{"compound": "CdThF6", "space_group": "Fm-3m", "method": "DFT (PBEsol)", "bulk modulus [GPa]": 65}
{"compound": "LiBeP", "space_group": "P63/mmc", "method": "DFT (PBEsol)", "bulk modulus [GPa]": 58}
{"compound": "CaNbO₃", "space_group": "Imma", "method": "MACE-MPA-0 (machine-learned potential)", "bulk modulus [GPa]": 182}
{"compound": "AlPS₄", "space_group": "I4̄", "method": "MACE-MPA-0 (machine-learned potential)", "bulk modulus [GPa]": 24}
{"compound": "LaCrO₄", "space_group": "I4₁/a", "method": "MACE-MPA-0 (machine-learned potential)", "bulk modulus [GPa]": 119}
{"compound": "Zn₄Hg₂Se₂TeS₃", "space_group": "C2", "method": "Stillinger-Weber (force field)", "bulk modulus [GPa]": 72}
{"compound": "TiWN", "space_group": "Imma", "method": "PET-MAD-S 1.6 (machine-learned potential)", "bulk modulus [GPa]": 255}
{"compound": "Ga₂SSe₂", "space_group": "Imm2", "method": "DFT (PBEsol)", "bulk modulus [GPa]": 33}
{"compound": "ordered Ba₀.₂Sr₀.₄Ca₀.₄O", "space_group": "C2/m", "method": "DFT (PBEsol)", "bulk modulus [GPa]": 94}
{"compound": "CrCu3", "space_group": "Pm-3m", "method": "hybrid DFT (HSE06)", "remark": "not the ground state", "bulk modulus [GPa]": 107}
{"compound": "FrCdICl₂", "space_group": "P4/mmm", "method": "PET-MAD-S 1.6 (machine-learned potential)", "bulk modulus [GPa]": 30}
{"compound": "Po₃TeCl₄", "space_group": "Cm", "method": "DFT-LDA", "remark": "doubtful: it relaxed to a cell whose proportions differ from the given one's by over 8%", "bulk modulus [GPa]": 21}